Calculations on AgC2Rb (P4/mmm) with r2SCAN + SOC yield a valence spin splitting of 0.00 meV, a valence spin splitting coefficient α of 0.00 eV Å, a conduction spin splitting of 0.00 meV and a conduction spin splitting coefficient α of 0.00 eV Å.